HSE predicts that a neutral missing Ni atom in CaIrNi in C2/m, monoclinic (36-atom cell) has a density of states within about 0.4 eV of the Fermi energy of 0.461 states/eV per atom.

GGA-PBEsol predicts that Lu incorporated on the Sc sublattice in Sc3O in R-3c, rhombohedral (1 in 24) has an energy of substitution of 0.23 eV.